DFT results

Within HSE, a near-interfacial Si DB (back bonds to 2 O and 1 Si) in the SiO₂/Si₀.₇₅Ge₀.₂₅(110) structure with Si₀.₇₅Ge₀.₂₅ constrained in-plane to the Si lattice (1.4 Å into the amorphous SiO2 from interface 1, total charge 0, reaction: Si-H + H2O → Si-OH + H2) (remark: one path at one site in one model; the products have a lower arrangement; not checked against measurements) is found to have a relative energy of the final state (zero = neutral passivated site alone + H₂O gas) of -0.24 eV.